First-principles data

* MnInGaS$_4$ (P3m1, trigonal): r2SCAN, by a search for non-collinear orders net magnetic moment (non-collinear calculation) 0.00 μB per formula unit
* TlCo$_2$ScSe$_4$ (P$\bar{3}$m1, trigonal): r2SCAN, by a search for non-collinear orders net magnetic moment (non-collinear calculation) 0.00 μB per formula unit
* AcMnGe (P4/nmm, tetragonal): r2SCAN, by a search for non-collinear orders net magnetic moment (non-collinear calculation) 0.00 μB per formula unit
* Mn$_3$Si (trimanganese silicide) (Pm$\bar{3}$m, cubic): r2SCAN, by a search for non-collinear orders net magnetic moment (non-collinear calculation) 3.62 μB per formula unit
* TlFeSe$_2$ (P3m1, trigonal): r2SCAN, by a search for non-collinear orders net magnetic moment (non-collinear calculation) 0.00 μB per formula unit